DFT results

* MgCuPI (P4/mmm): PET-OMat-S (machine-learned potential) bulk modulus K 62 GPa